Calculated properties

crystal  space group  functional  incompressibility [GPa]
SnMgCs2Te4  I-42m  DFT-PBEsol  17
Pt5Mg  Cmmm  MACE-MPA-0 (machine-learned potential)  200